Computed values

DFT-r2SCAN predicts that an O atom (bonded to 1 In and 2 Ga; 3.59 Å from the defect) at interstitial H (charge +1; as a hydroxyl; nearest metals Ga at 2.4 Å, Ga at 2.5 Å, Ga at 2.5 Å, Ga at 2.6 Å and Zn at 2.8 Å) in InGaZnO4 (amorphous, low density, 5.24 g/cm³) (remark: such values missed their lab check; a learned potential made the glass) has a ¹⁷O QCC (C_Q) of 4.14 MHz and a quadrupolar asymmetry parameter ηQ of 0.29.

HSE06-D3(BJ)//r2SCAN+rVV10 predicts that the etch step (*Si)2(*SiF)SiF + HF(g) → (*Si)(*SiF)SiF2 + *SiH (HF breaking the Si-Si back bond; biaxially strained by +2%) on Si(100)-(2×1):F with one F per dimer atom (cell area 1.23 nm²) (remark: not checked against measurements) has an adsorption energy of the pre-reaction complex (negative if exothermic) of -0.33 eV and a product energy relative to the separated reactants of -0.65 eV.